Simulation summary

formula & symmetry & case & method & result \\
\hline
V$_3$Cu$_2$ & I4/mmm, tetragonal & 6 GPa & DFT-HSE06 & lowest optical phonon frequency at Γ (imaginary shown as negative) 128.3 cm⁻¹ \\
MnGa & P2$_1$3, cubic & in the MnSi lattice & DFT-r2SCAN & lowest optical phonon frequency at Γ (imaginary shown as negative) 107.0 cm⁻¹ \\
RbZnAs & P4/nmm, tetragonal & - & PET-MAD-S 1.6 (machine-learned potential) & lowest optical phonon frequency at Γ (imaginary shown as negative) 64.98 cm⁻¹ \\
HfPtO4 & I41md & - & DFT-PBEsol & lowest optical phonon frequency at Γ (imaginary shown as negative) 84.16 cm⁻¹ \\
LiCdAlTe$_3$ & Cm, monoclinic & - & DFT-r2SCAN & lowest optical phonon frequency at Γ (imaginary shown as negative) 39.39 cm⁻¹; mean electronic dielectric constant ε$_∞$ 6.180; direction-averaged n(0) 2.486 \\
nickel carbide & R$\bar{3}$c, rhombohedral & [11$\bar{2}$0] axis strained uniaxially by +1% & DFT-r2SCAN & lowest optical phonon frequency at Γ (imaginary shown as negative) 132.0 cm⁻¹ \\
Na$_2$TlInF$_6$ & R3, rhombohedral & sheared by +4.5% between the [0001] and [11$\bar{2}$0] axes & DFT-PBEsol & lowest optical phonon frequency at Γ (imaginary shown as negative) 49.66 cm⁻¹; mean electronic dielectric constant ε$_∞$ 2.483; direction-averaged n(0) 1.576 \\
CaMgLaAg & P4mm & - & PET-OMat-S (machine-learned potential) & lowest optical phonon frequency at Γ (imaginary shown as negative) 78.15 cm⁻¹ \\
MoPt$_2$Au$_2$ & P$\bar{3}$m1, trigonal & ε = +2% along [1$\bar{1}$00], all other strain components zero & EAM (force field) & lowest optical phonon frequency at Γ (imaginary shown as negative) 25.64 cm⁻¹ \\
BeMg$_3$O$_4$ & I$\bar{4}$2m, tetragonal & - & DFT-PBEsol & lowest optical phonon frequency at Γ (imaginary shown as negative) 268.7 cm⁻¹; mean electronic dielectric constant ε$_∞$ 3.154; direction-averaged n(0) 1.776; birefringence Δn (n$_e$ − n$_o$) 0.012 \\
MgCdSe$_2$ & P$\bar{4}$m2, tetragonal & - & DFT-r2SCAN & lowest optical phonon frequency at Γ (imaginary shown as negative) 40.54 cm⁻¹; mean electronic dielectric constant ε$_∞$ 5.203; direction-averaged n(0) 2.281 \\
MoZrCrRu & P4mm, tetragonal & - & MACE-MPA-0 (machine-learned potential) & lowest optical phonon frequency at Γ (imaginary shown as negative) 86.50 cm⁻¹ \\
Ca$_2$H$_2$BrI & P4mm, tetragonal & - & PET-MAD-S 1.6+D3(BJ) (machine-learned potential) & lowest optical phonon frequency at Γ (imaginary shown as negative) 74.33 cm⁻¹ \\
SrMgCdN$_2$ & I4mm, tetragonal & - & MACE-MPA-0 (machine-learned potential) & lowest optical phonon frequency at Γ (imaginary shown as negative) -224.9 cm⁻¹ \\
TaPd$_2$ & Cmcm, orthorhombic & +0.8% equibiaxial strain in (001) & DFT-PBEsol & lowest optical phonon frequency at Γ (imaginary shown as negative) 44.91 cm⁻¹ \\
RbCu3SSe & P3m1 & on the lattice of CsCu3SSe & DFT-PBEsol & lowest optical phonon frequency at Γ (imaginary shown as negative) 52.61 cm⁻¹; mean electronic dielectric constant ε$_∞$ 5.387; direction-averaged n(0) 2.321 \\
ilmenite-type zinc metastannate & R$\bar{3}$, rhombohedral & - & DFT-r2SCAN & lowest optical phonon frequency at Γ (imaginary shown as negative) 118.3 cm⁻¹ \\
B$_2$AsSb & R3m, rhombohedral & - & DFT-PBEsol & lowest optical phonon frequency at Γ (imaginary shown as negative) 80.81 cm⁻¹ \\
LuSbO$_4$ & P2/c, monoclinic & in the LuBiO$_4$ lattice & DFT-HSE06 & lowest optical phonon frequency at Γ (imaginary shown as negative) 39.04 cm⁻¹ \\
Nb$_3$Au$_2$ & I4/mmm, tetragonal & +2.4% equibiaxial strain in (001) & DFT-r2SCAN & lowest optical phonon frequency at Γ (imaginary shown as negative) 87.62 cm⁻¹ \\
Ni$_2$Ga$_2$Al & P$\bar{3}$m1, trigonal & +1% equibiaxial strain in (0001) & DFT-r2SCAN & lowest optical phonon frequency at Γ (imaginary shown as negative) 145.6 cm⁻¹ \\
CaCo$_2$BP & I4mm, tetragonal & - & DFT-HSE06 & lowest optical phonon frequency at Γ (imaginary shown as negative) 176.9 cm⁻¹ \\
Mg2NiCu3 & R-3m & - & DFT-PBEsol & lowest optical phonon frequency at Γ (imaginary shown as negative) 105.0 cm⁻¹; basal-plane resistivity due to electron-phonon scattering at 300 K 5.808 uOhm cm; ρ$_{ph}$(300 K) along c 9.171 uOhm cm; electron-phonon coupling constant λ 0.168; electron mean free path λ (300 K) 19.63 nm \\
CrIr3 & Pm-3m & +3% uniaxial strain along [111], other dimensions held & DFT-r2SCAN & lowest optical phonon frequency at Γ (imaginary shown as negative) 112.0 cm⁻¹ \\